hexagonal Sc4Zr5S9 (P-6m2) by the RPA on a reaction (on r2SCAN's orbitals, with some energies from r2SCAN+rVV10) (remark: from its rivals) -> RPA average voltage vs. Li down to 0.05 V 0.39 V